Computed values

r2SCAN meta-GGA predicts that rhombohedral CaMgC2N4 (space group R-3m, #166) has a C13 of 62.15 GPa, a C33 of 305.8 GPa, a C44 of 5.74 GPa and a Poisson's ratio (Hill) of 0.386.

rVV10 predicts that Sr2CdZnO2S2 (space group P3m1) has a C13 of 45.32 GPa, a C33 of 87.81 GPa, a C44 of 28.63 GPa, a Poisson's ratio (Hill) of 0.311, a polycrystalline longitudinal sound velocity of 4.743 km/s and a shear sound speed (polycrystalline) of 2.483 km/s.

r2SCAN meta-GGA predicts that hexagonal HoFe3Zn2 (space group P6/mmm, #191) has a C13 of 53.69 GPa, a C33 of 207.1 GPa, a C44 of 51.09 GPa, a largest atomic spin magnetic moment of 3.697 μB, a Poisson's ratio (Hill) of 0.289 and a polycrystalline longitudinal sound velocity of 4.547 km/s.

DFT (PBEsol) gives UAgSn (space group P63/mmc) a C13 of 65.39 GPa, a C33 of 155.2 GPa, a C44 of 64.16 GPa, a largest atomic spin magnetic moment of 2.271 μB, a Poisson's ratio (Hill) of 0.303 and a polycrystalline longitudinal sound velocity of 3.670 km/s.

DFT (PBEsol) predicts that hexagonal La3CuPbS7 (space group P6_3, #173) has a C13 of 45.05 GPa, a C33 of 72.50 GPa, a C44 of 31.04 GPa, a Poisson's ratio (Hill) of 0.290, a polycrystalline longitudinal sound velocity of 4.216 km/s and a shear sound speed (polycrystalline) of 2.294 km/s.

HSE06 hybrid DFT gives rhombohedral Ti2NiAl3 (space group R-3m, #166) (fixed Hf2NiAl3 cell) a C13 of 37.86 GPa, a C33 of 181.1 GPa, a C44 of 69.07 GPa, a largest atomic spin magnetic moment of 1.153 μB, a Poisson's ratio (Hill) of 0.179 and a polycrystalline longitudinal sound velocity of 6.779 km/s.

DFT (PBEsol) gives tetragonal Ba3SrTi4O10 (space group I4/mmm, #139) a C13 of 72.45 GPa, a C33 of 163.9 GPa, a C44 of 70.79 GPa, a largest atomic spin magnetic moment of 0.096 μB, a Poisson's ratio (Hill) of 0.259 and a polycrystalline longitudinal sound velocity of 6.440 km/s.

r2SCAN meta-GGA gives Y3Co2Zn (space group P4/mmm) a C13 of 49.00 GPa, a C33 of 99.15 GPa, a C44 of 42.77 GPa, a largest atomic spin magnetic moment of 1.467 μB, a Poisson's ratio (Hill) of 0.261 and a polycrystalline longitudinal sound velocity of 4.477 km/s.